Crystal & Space group & Case & Functional & Calculated bandgap energy [eV] \\
\hline
InLa₂Te & Pmmm & - & HSE06 hybrid DFT & 0.00 \\
Zn₂SrRb₂S₄ & C2/m & on the lattice of Rb2CaZn2S4 & TASK & 3.90 \\
MoHgF₆ & P6₃/mmc & - & HSE06 hybrid DFT & 0.78 \\
CsIBr & Cm & Cm order with 25% unlike pairs & HSE06 hybrid DFT & 2.75 \\